DFT results

| Compound | System | Functional | Remark | Ea(molecular desorption, 250 °C) in the Arrhenius rate law [eV] | log10 of the rate coefficient for molecular desorption in s⁻¹ at 150 °C | log10 of the rate coefficient for molecular desorption in s⁻¹ at 250 °C | log10 of the rate coefficient for molecular desorption in s⁻¹ at 350 °C | log10 of the rate coefficient for molecular desorption in s⁻¹ at 450 °C |
|---|---|---|---|---|---|---|---|---|
| amorphous Si3N4 with 4.3 NH2 and 4.3 NH per 100 Å² of surface | B2H6 adsorbed, 1.16 nm² cell | transition-state theory on rev-vdW-DF2//r2SCAN+rVV10 | not checked against measurements; one patch of a glass that a learned potential made; the slab has a lower form | 0.27 | 11.6 | 12.2 | 12.6 | 12.9 |
| a-SiO2 with a surface OH coverage of 4.1 per nm² | N,N-dimethylaniline adsorbed, 1.45 nm² cell | transition-state theory on optB88-vdW//r2SCAN+rVV10 | not checked against measurements; one patch of a glass that a learned potential made; the slab has a lower form | 1.21 | 3.2 | 6.0 | 7.8 | 9.1 |